First-principles data

Calculations on BaCu₂Se₃ (No. 11) with r²SCAN yield an ε_2 at 0.5 eV excluding the intraband (Drude) term of 3.8, an ε_2 at 0.75 eV excluding the intraband (Drude) term of 5.6, an ε_2 at 1 eV excluding the intraband (Drude) term of 6.2, an ε_2 at 1.25 eV excluding the intraband (Drude) term of 5.1, an ε_2 at 1.5 eV excluding the intraband (Drude) term of 4.0 and an ε_2 at 2 eV excluding the intraband (Drude) term of 4.7.
Calculations on SmAu₂Si₂ (No. 139) with r²SCAN yield an ε_2 at 0.5 eV excluding the intraband (Drude) term of 5.4, an ε_2 at 0.75 eV excluding the intraband (Drude) term of 22, an ε_2 at 1 eV excluding the intraband (Drude) term of 27, an ε_2 at 1.25 eV excluding the intraband (Drude) term of 26, an ε_2 at 1.5 eV excluding the intraband (Drude) term of 21 and an ε_2 at 2 eV excluding the intraband (Drude) term of 17.
With r²SCAN, we obtain for Y₄AgGa₁₂ (No. 229) an ε_2 at 0.5 eV excluding the intraband (Drude) term of 108, an ε_2 at 0.75 eV excluding the intraband (Drude) term of 70, an ε_2 at 1 eV excluding the intraband (Drude) term of 63, an ε_2 at 1.25 eV excluding the intraband (Drude) term of 46, an ε_2 at 1.5 eV excluding the intraband (Drude) term of 43 and an ε_2 at 2 eV excluding the intraband (Drude) term of 27.
Calculations on TaVPd (No. 129) with r²SCAN yield an ε_2 at 3 eV excluding the intraband (Drude) term of 17 and an ε_2 at 5 eV excluding the intraband (Drude) term of 9.9.
With r²SCAN, we obtain for CuZn₂ (No. 63) an ε_2 at 0.5 eV excluding the intraband (Drude) term of 37, an ε_2 at 0.75 eV excluding the intraband (Drude) term of 9.0, an ε_2 at 1 eV excluding the intraband (Drude) term of 4.3, an ε_2 at 1.25 eV excluding the intraband (Drude) term of 2.6, an ε_2 at 1.5 eV excluding the intraband (Drude) term of 3.3 and an ε_2 at 2 eV excluding the intraband (Drude) term of 5.1.
With r²SCAN, we obtain for YFeIr (No. 74) an ε_2 at 0.5 eV excluding the intraband (Drude) term of 43, an ε_2 at 0.75 eV excluding the intraband (Drude) term of 40, an ε_2 at 1 eV excluding the intraband (Drude) term of 44, an ε_2 at 1.25 eV excluding the intraband (Drude) term of 33, an ε_2 at 1.5 eV excluding the intraband (Drude) term of 25 and an ε_2 at 2 eV excluding the intraband (Drude) term of 21.
Calculations on AgPoBr4 (Cccm) with r2SCAN+rVV10 yield an ε_2 at 3 eV excluding the intraband (Drude) term of 2.4 and an ε_2 at 5 eV excluding the intraband (Drude) term of 2.6.
With r²SCAN, we obtain for ZrPtAuIn (No. 216) an ε_2 at 0.5 eV excluding the intraband (Drude) term of 23, an ε_2 at 0.75 eV excluding the intraband (Drude) term of 33, an ε_2 at 1 eV excluding the intraband (Drude) term of 32, an ε_2 at 1.25 eV excluding the intraband (Drude) term of 25, an ε_2 at 1.5 eV excluding the intraband (Drude) term of 28 and an ε_2 at 2 eV excluding the intraband (Drude) term of 15.
Calculations on Sc₆Mg₅Ag (No. 65) with r²SCAN yield an ε_2 at 0.5 eV excluding the intraband (Drude) term of 40, an ε_2 at 0.75 eV excluding the intraband (Drude) term of 27, an ε_2 at 1 eV excluding the intraband (Drude) term of 20, an ε_2 at 1.25 eV excluding the intraband (Drude) term of 20, an ε_2 at 1.5 eV excluding the intraband (Drude) term of 21 and an ε_2 at 2 eV excluding the intraband (Drude) term of 16.
Calculations on Ca₈CuN₂ (No. 12) with r²SCAN yield an ε_2 at 3 eV excluding the intraband (Drude) term of 4.5 and an ε_2 at 5 eV excluding the intraband (Drude) term of 2.1.
Calculations on Mg₄PdZn₃ (No. 123) with r²SCAN yield an ε_2 at 3 eV excluding the intraband (Drude) term of 6.7 and an ε_2 at 5 eV excluding the intraband (Drude) term of 2.0.
With r²SCAN, we obtain for La₂Pd₅Zn₂ (No. 123) an ε_2 at 0.5 eV excluding the intraband (Drude) term of 47, an ε_2 at 0.75 eV excluding the intraband (Drude) term of 31, an ε_2 at 1 eV excluding the intraband (Drude) term of 30, an ε_2 at 1.25 eV excluding the intraband (Drude) term of 28, an ε_2 at 1.5 eV excluding the intraband (Drude) term of 21 and an ε_2 at 2 eV excluding the intraband (Drude) term of 13.